Calculated properties

surface reaction CHOH_ads → CH_ads + OH_ads over Mo(110); RPBE//rev-vdW-DF2 (remark: not checked against measurements); ΔE_rxn (species adsorbed separately): -2.09 eV
clean Ru(0001) surface, reaction HfCp(NMe2)3 → C11H22HfN3* + H* (by C-H scission; HfCp(NMe2)3 = (cyclopentadienyl)tris(dimethylamido)hafnium) at a full inhibitor layer of isopropanol (bound by iPrOH → C3H7O* + ½ H2; 3.8 per nm²), less one molecule per cell,, 1.57 nm² cell; rev-vdW-DF2//r²SCAN+rVV10 (remark: not checked against measurements; the inhibitors move aside, over an unknown barrier); reaction energy before product desorption, relative to the separated reactants: -1.20 eV
amorphous SiO2 with 4.1 OH per nm², reaction O-H* + (O)2Hf(NEtMe)2* → (O)3Hf(NEtMe)* + HNEtMe (later ligand exchange; following O-H* + Hf(NEtMe)4 → O-Hf(NEtMe)3* + HNEtMe and then O-H* + O-Hf(NEtMe)3* → (O)2Hf(NEtMe)2* + HNEtMe; the grafted Hf is bonded to two O of the surface), 1.45 nm² cell; ωB97M-V//r²SCAN+rVV10 (remark: not checked against measurements; may be largely strain; one patch of a glass that a learned potential made); reaction energy including product desorption: 0.24 eV; reaction energy with products still adsorbed: -0.91 eV; E_des (product): 1.15 eV
otherwise uncovered silicon (001) surface with 2×1 periodicity, reaction AsH2* → AsH* + H* (decomposition of an adsorbed fragment; the group's H moves to a surface Si atom that is bonded to its site, and its As atom bonds to a surface Si atom that is bonded to its site) at neighbouring atoms of two dimers in one row (Si-AsH2 and Si-H), 2.36 nm² cell; RPBE//r²SCAN+rVV10 (remark: not checked against measurements; the reference surface isn't in its lowest form); energy of reaction to the product, lowest-energy site found: -1.30 eV
the reaction Al(CH3)2* + ScI3* → Al(CH3)2I* + ScI2* on Al/Sc-terminated Al3Sc(111); r²SCAN+rVV10//rev-vdW-DF2 (remark: this method puts whole depositions too far uphill); ΔE_rxn (species adsorbed separately): 1.05 eV
amorphous HfO2 film surface with an areal OH density of 6.7/nm², reaction O-H* + IMe → O* and (IMe·H)* (IMe = 1,3-dimethylimidazol-2-ylidene), 1.19 nm² cell; ωB97M-V//r²SCAN+rVV10 (remark: not checked against measurements; one patch of a glass that a learned potential made); reaction energy from the separated reactants to the adsorbed products, with the surface annealed: -1.41 eV
amorphous Ta2O5 with 4.7 OH per nm², reaction Hf(NMe2)4 → HfC8H24N4(H2)* (in which the surface's O-H bond parts, with what it took from the surface in brackets; Hf(NMe2)4 = tetrakis(dimethylamido)hafnium) at a full inhibitor layer of trimethoxy(propyl)silane (bound by Si(nPr)(OMe)3 + H* → SiC5H13O2* + CH4O; 1.6 per nm²), less one molecule per cell,, 1.27 nm² cell; HSE06-D3(BJ)//r²SCAN+rVV10 (remark: not checked against measurements; one patch of a glass that a learned potential made; the slab has a lower form); reaction energy before product desorption, relative to the separated reactants: -1.78 eV
reaction Al(dmap)Cl2* → Al(dmap)Cl* + Cl* on Al-terminated θ-CuAl2(001), dmap: 1-dimethylamino-2-propoxide; rev-vdW-DF2 (remark: this method puts whole depositions too far uphill); ΔE_rxn (species adsorbed separately): 0.09 eV
amorphous Al2O3 film surface with an areal OH density of 7.2/nm², reaction Mo(CO)6 → Mo(CO)5* + CO at a full inhibitor layer of (dimethylamino)dimethyl(octyl)silane (bound by SiMe2(nOct)(NMe2) + H* → SiC10H23* + C2H7N; 2.7 per nm²), less one molecule per cell,, 1.11 nm² cell; r²SCAN+rVV10 (remark: not checked against measurements; one patch of a glass that a learned potential made; the slab has a lower form); reaction energy before product desorption, relative to the separated reactants: 0.45 eV
IrF5* → IrF4* + F* on Ir(111); rev-vdW-DF2 (remark: this method puts whole depositions too far uphill); ΔE_rxn (species adsorbed separately): -0.33 eV
the reaction NiCp2* → Ni(Cp)* + (Cp)* on Si-terminated NiSi2(111); rev-vdW-DF2 (remark: this method puts whole depositions too far uphill); ΔE_rxn (species adsorbed separately): -1.87 eV
clean W(110) surface, reaction Ru(tmm)(CO)3 → C7H5O3Ru* + H* (by C-H scission; Ru(tmm)(CO)3 = tricarbonyl(trimethylenemethane)ruthenium) at a full inhibitor layer of butanal (bound by butanal → C4H7O* + ½ H2; 4.0 per nm²), less one molecule per cell,, 1.48 nm² cell; rev-vdW-DF2//r²SCAN+rVV10 (remark: not checked against measurements; no path to this product was searched; the inhibitors move aside, over an unknown barrier); reaction energy before product desorption, relative to the separated reactants: -2.09 eV
CH3CHNHCH3* → CH3CNHCH3* + H* on Rh(111); optB88-vdW//rev-vdW-DF2 (remark: not checked against measurements); ΔE_rxn (species adsorbed separately): -0.09 eV
reaction Co(CO)2* → Co(CO)* + CO* on Co/Si-terminated CoSi(100) precovered with 8.5 SiCl per nm², 1.17 nm² cell; RPBE//rev-vdW-DF2 (remark: this method puts whole depositions too far uphill; the layer rearranges into a higher form than its reference, and a lower one may exist; the search may have missed a lower arrangement of the layer); ΔE_rxn (species adsorbed separately): -1.06 eV
elementary step AlH2Br* + * → AlH2* + Br* on Al3Ti(110) with Al termination; rev-vdW-DF2 (remark: this method puts whole depositions too far uphill); ΔE_rxn (species adsorbed separately): 0.24 eV
the reaction Ru(acac)2* + H* → Ru(acac)* + Hacac* on Al-terminated RuAl(100), Hacac: acetylacetone (enol), acac: acetylacetonate; optB88-vdW//rev-vdW-DF2 (remark: this method puts whole depositions too far uphill); ΔE_rxn (species adsorbed separately): 0.59 eV
surface reaction PtI_ads → Pt_ads + I_ads on the Si termination of PtSi(011) (cell parameters b < a < c); RPBE//rev-vdW-DF2 (remark: this method puts whole depositions too far uphill); ΔE_rxn (species adsorbed separately): 0.50 eV
the reaction Ti(N(CH3)2)2(NH3)(Cp)* → Ti(N(CH3)2)2(Cp)* + NH3* on N/Ti-terminated TiN(100); rev-vdW-DF2 (remark: this method puts whole depositions too far uphill); ΔE_rxn (species adsorbed separately): -1.19 eV
reaction AlCl* + H* → Al* + HCl* on Al-terminated γ-TiAl(110); r²SCAN+rVV10//rev-vdW-DF2 (remark: this method puts whole depositions too far uphill; the slab's lower magnetic state isn't used); ΔE_rxn (species adsorbed separately): 2.75 eV
the reaction Mo(NH2)F6* → MoF6* + NH2* on Mo/N-terminated β-Mo2N(001); RPBE//rev-vdW-DF2 (remark: this method puts whole depositions too far uphill); ΔE_rxn (species adsorbed separately): -0.34 eV
elementary step SiF2* + * → SiF* + F* on NbSi2(10-12) with Si termination; RPBE//rev-vdW-DF2 (remark: not checked against measurements); ΔE_rxn (species adsorbed separately): -0.17 eV
amorphous Si44O66 cell representing SiOₓ at x = 1.5, reaction Si-O + HF → Si-F + H-O of one molecule with one Si-O bond, at one 1.64 Å bond picked as typical, with the attacked Si bonded to 4 O, and the leaving O to 2 Si at an angle of 124° to the bond; r²SCAN+rVV10 (remark: this method missed its lab check on reaction energies; the glass is a bond-switching model); reaction energy relative to the gas-phase molecule and the pristine glass (negative = exothermic): 0.22 eV
m-ZrO2(-111) hydroxylated with 4.5 bridging OH nm⁻², reaction [C4H9S]* + Hf(NMe2)4 → NMe2* + [C4H9S]Hf(NMe2)3 (Hf(NMe2)4 = tetrakis(dimethylamido)hafnium) at a full inhibitor layer of butanethiol (bound by BuSH + OH* → C4H9S* + H2O; 3.0 per nm²), less one molecule per cell,, 1.33 nm² cell; r²SCAN+rVV10 (remark: not checked against measurements); overall reaction energy, separated reactants to separated products: 0.71 eV
the reaction SiCl2F* → SiCl2* + F* on Ni/Si-terminated NiSi(111); optB88-vdW//rev-vdW-DF2 (remark: not checked against measurements); ΔE_rxn (species adsorbed separately): -0.42 eV